First-principles data

r2SCAN with spin–orbit coupling run on vlodavetsite (Ca2Al(SO4)2ClF2·4H2O), free holes (remark: The holes are so heavy that they may hop rather than move in bands, which the calculation assumes) finished: maximum PF/τ at room temperature = 1.7 ×10¹⁰ W/(m K² s), maximum PF/τ at 600 K = 1.5 ×10¹⁰ W/(m K² s), maximum PF/τ at 900 K = 1.6 ×10¹⁰ W/(m K² s)
r2SCAN with spin–orbit coupling run on Al2GeTe4 (space group I-4), electrons (remark: The undoped crystal's own electrons and holes change the coefficient by 10 μV/K or more up to 10¹⁸ per cm³ at 600 K and up to 10¹⁹ at 900 K, and the second set's often at heavier doping and lower temperature too. Those values hang on the gap, and on giving electrons and holes the same relaxation time. r2SCAN usually makes a gap too narrow. HSE06 gives these bands a gap of 0.88 eV) finished: maximum PF/τ at room temperature = 6.3 ×10¹⁰ W/(m K² s), maximum PF/τ at 600 K = 21 ×10¹⁰ W/(m K² s), maximum PF/τ at 900 K = 40 ×10¹⁰ W/(m K² s)
r2SCAN with spin–orbit coupling run on SbSe2 (space group C2/m), electrons (remark: The undoped crystal's own electrons and holes change the coefficient by 10 μV/K or more up to 10¹⁸ per cm³ at 900 K, and the second set's often at heavier doping and lower temperature too. Those values hang on the gap, and on giving electrons and holes the same relaxation time. r2SCAN usually makes a gap too narrow. HSE06 gives these bands a gap of 1.14 eV) finished: maximum PF/τ at room temperature = 11 ×10¹⁰ W/(m K² s), maximum PF/τ at 600 K = 29 ×10¹⁰ W/(m K² s), maximum PF/τ at 900 K = 48 ×10¹⁰ W/(m K² s)
HSE06 with spin–orbit coupling run on BaAg2GeS4 (space group I-42m, No. 121), conduction-band electrons finished: peak relaxation-time-normalized power factor at 600 K with S at least 100 μV K⁻¹ in absolute value = 5.6 ×10¹⁰ W/(m K² s), peak relaxation-time-normalized power factor at 900 K with S at least 100 μV K⁻¹ in absolute value = 11 ×10¹⁰ W/(m K² s)
HSE06 with spin–orbit coupling run on BaP2O6 (space group P212121), holes (remark: The holes are so heavy that they may hop rather than move in bands, which the calculation assumes) finished: maximum PF/τ at room temperature = 10 ×10¹⁰ W/(m K² s), maximum PF/τ at 600 K = 12 ×10¹⁰ W/(m K² s), maximum PF/τ at 900 K = 12 ×10¹⁰ W/(m K² s)
HSE06 with spin–orbit coupling run on Na2Mg2FeH8 (space group Pbam), electrons finished: maximum PF/τ at room temperature = 14 ×10¹⁰ W/(m K² s), maximum PF/τ at 600 K = 39 ×10¹⁰ W/(m K² s), maximum PF/τ at 900 K = 63 ×10¹⁰ W/(m K² s)
r2SCAN with spin–orbit coupling run on BaSrHfZrO6 (space group P21, No. 4), conduction-band electrons finished: peak relaxation-time-normalized power factor at room temperature with S at least 100 μV K⁻¹ in absolute value = 9.1 ×10¹⁰ W/(m K² s)
r2SCAN with spin–orbit coupling run on BaSn(BO3)2 (space group R-3, No. 148), conduction-band electrons finished: maximum PF/τ at room temperature = 3.8 ×10¹⁰ W/(m K² s), maximum PF/τ at 600 K = 12 ×10¹⁰ W/(m K² s), maximum PF/τ at 900 K = 21 ×10¹⁰ W/(m K² s)